{"compound": "rhombohedral Sr2CuO2Cl", "space_group": "R-3m, No. 166", "system": "substitutional S on the Cl site, substitution level 1/4", "method": "r2SCAN+D4", "calculated largest gap near E_F [eV]": 2.982, "calculated ε(lowest unoccupied) − ε(highest occupied) [eV]": 0.000}
{"compound": "(101)-oriented tetragonal NiCu4Al5 surface", "space_group": "P4/mmm, No. 123", "system": "film 8.7 angstroms in thickness", "method": "GGA-PBEsol", "WF [eV]": 4.47}
{"compound": "orthorhombic silver tricyanomethanide", "space_group": "Ima2, No. 46", "system": "substitutional B on the N site (site 2 of 2), doped with 5.56% boron", "method": "r2SCAN+D3(BJ)", "calculated largest gap near E_F [eV]": 2.325, "calculated ε(lowest unoccupied) − ε(highest occupied) [eV]": 1.201}
{"compound": "monoclinic ordered Cs0.5K2.5H2F", "space_group": "C2/m, No. 12", "method": "PET-MAD-S 1.6 (machine-learned potential)", "enthalpy of formation [eV/atom]": -1.15}
{"compound": "trigonal AlSiP", "space_group": "P3m1, No. 156", "system": "substitutional In on the Al site (next to 3 P and 1 Si), substitution level 1/18", "method": "GGA-PBEsol", "substitution energy E_sub [eV]": 0.66}
{"compound": "SnGaF5", "space_group": "C2/c", "system": "Au substituting for Sn, 1 in 4", "method": "r2SCAN meta-GGA", "net μ_spin per cell [Bohr magnetons]": 1, "highest spin moment of any atom [Bohr magnetons]": 0.586}
{"compound": "RbMgMnCl6", "space_group": "C2", "method": "GGA-PBEsol", "remark": "doubtful", "hole conductivity effective mass (directional harmonic mean) [m0]": 9.287}
{"compound": "Ni3In", "space_group": "Pm-3m", "method": "PBEsol+DMFT", "largest persistent d-electron local moment in the paramagnet [Bohr magnetons]": 0.198, "largest unscreened (instantaneous) d-shell local moment [Bohr magnetons]": 1.000}